Calculated properties

[r²SCAN] Ti3N2 [R-3m], on the lattice of Hf3N2 (remark: without LO-TO splitting): highest-frequency Γ mode without LO–TO splitting = 441 1/cm